[RPBE//rev-vdW-DF2] reaction Cu(acac)* + H* → Cu* + Hacac* on Cu(111), Hacac: acetylacetone (enol), acac: acetylacetonate (remark: the saddle is only one stage's, and another may be higher; DFT didn't follow the whole path): activation barrier from the separately adsorbed reactants = 1.08 eV
[r2SCAN+rVV10//rev-vdW-DF2] the reaction Mo(CH2CHCHCH2)* + O* → Mo* + CH2CHCH(CH2)O* on Mo(110) (remark: the same calculation in rev-vdW-DF2 missed its lab check; the path may rise further; a much lower path may exist; only an estimate, as no saddle converged): activation barrier from the separately adsorbed reactants = 3.11 eV
[rev-vdW-DF2] Ir(CH₂CHCH₂)₂ + O → Ir(CH₂CHCH₂)(CH₂CCH₂) + OH reaction with all species adsorbed on Ir(111) (remark: this method missed its lab check; the barrier may be far too high, as the path may not begin at the reactant's lowest pose): activation barrier from the separately adsorbed reactants = 1.45 eV
[optB88-vdW//rev-vdW-DF2] CH₃CHO + O → CH₂CHO + OH reaction with all species adsorbed on Ru(0001) (remark: the same calculation in rev-vdW-DF2 missed its lab check): activation barrier from the separately adsorbed reactants = 1.18 eV